Calculated properties

formula, symmetry, system, functional, remark, step energy per repeat unit along the edge [meV], step formation energy β per unit length [meV/Å]
Co, P63/mmc, "surface step with line direction [0001] on the (10-10) plane, one-layer step derived from non-reconstructed vicinal (2-1-10), 3.7 Å terraces capped by a narrowly spaced plane pair, energetically preferred edge termination at the PBEsol level, its lowest-coordination site being Co with 7 nearest neighbors", PBEsol, the same calculation in r2SCAN+rVV10 missed its lab check, 644, 162.5
Cu, Fm-3m, "surface step with line direction [1-10] on the (110) plane, non-reconstructed (9 9 -1) vicinal slab, 1 ML step height, 16.1 Å terrace width", r2SCAN+rVV10 on rescaled PBEsol geometries, this method missed its lab check; not converged with the slab's thickness or the k-mesh, 19, 7.6